| Formula | Symmetry | System | Functional | Remark | Vacuum work function [eV] |
|---|---|---|---|---|---|
| PdRh<sub>2</sub>Sn (100) surface | I4/mmm, No. 139 | 6.1 Å thick film | PBEsol | - | 4.8 |
| marcasite iron disulphide (100) surface | Pnnm, No. 58 | 4.4 Å thick film | optB88-vdW | - | 4.8 |
| Ni<sub>3</sub>Si<sub>4</sub>Ti<sub>2</sub> (110) surface | Cmce, No. 64 | 7.0 Å thick film | r²SCAN+rVV10 | - | 4.7 |
| NbNi<sub>2</sub>Pt<sub>6</sub> (100) surface | C2/m, No. 12 | 11.0 Å thick film | vdW-DF3-opt2 | - | 5.4 |
| NbP<sub>2</sub> (niobium diphosphide) | C2/m, No. 12 | (110) surface, 12.0 Å thick film | optB86b-vdW | - | 5.2 |
| SrPtZn | - | (10-10) film, about 12 Å thick (on the ordered crystal's own axes) | PBEsol | - | 2.4 |
| GeIn<sub>4</sub>S<sub>3</sub> (100) surface | Pmmn, No. 59 | 8.3 Å thick film | r²SCAN+SOC | - | 4.0 |
| PtSe<sub>2</sub> (platinum diselenide) | - | Cl at the Se position in a sheet, 12.5% Cl doping | optPBE-vdW | doubtful | 4.9 |
| Mo<sub>2</sub>Se<sub>4</sub>Te<sub>2</sub>Zr | - | neutral Te-site vacancy (next to 1 Mo and 2 Zr) in a sheet, 27-atom supercell | SCAN+rVV10 | doubtful | 5.0 |
| CoFe<sub>5</sub>Hf<sub>6</sub> (001) surface | Immm, No. 71 | 13.2 Å thick film | PBEsol | - | 4.3 |
| ScHfCu | P4/nmm | (100) surface, 7.8 Å film | N12 | - | 3.3 |
| NbRh<sub>8</sub> (100) surface | I4/mmm, No. 139 | 8.1 Å thick film | r²SCAN+SOC | - | 4.4 |